DFT results

Ca3BPO3 (space group P63/mmc)
functional: MACE-MPA-0+D3(BJ) (machine-learned potential)
volume: 15.8 Å³/atom